Simulation summary

With hybrid DFT (HSE06), we obtain for monoclinic Fe2 Ni1 Pt2 Si2 (space group Cm, #8) (remark: doubtful: the cell and its end members may not have kept one structure) an energy relative to the composition-weighted average of Pt₂Ni₃Si₂ and Pt₂Fe₃Si₂ in their C2/m forms of -15.46 meV atom⁻¹.